First-principles data

CuCo2SrO4 [P4/mmm, no. 123]
functional: PBEsol
volume: 13.0 Å³ per atom

ordered In0.4Al0.6As [I-4m2, no. 119], under 2 GPa pressure
functional: rMS-RPBEl
volume: 24.8 Å³ per atom

GaVHf [Imma, no. 74]
functional: HSE06
volume: 16.5 Å³ per atom

ZrSc2Se4 [Cmmm, no. 65]
functional: MS1
volume: 22.9 Å³ per atom

PtLaI [P-3m1, no. 164], +2.25% isotropic strain within the (0001) plane
functional: HSE06+D3
volume: 33.3 Å³ per atom

HgYCsF6 [P312, no. 149], ε_[0001] = +2%, uniaxial
functional: LDA
volume: 20.6 Å³ per atom

AlMn [Cmcm, no. 63]
functional: LDA
volume: 12.6 Å³ per atom

TaNb3AsBi3 [Pmm2, no. 25]
functional: PBEsol
volume: 21.1 Å³ per atom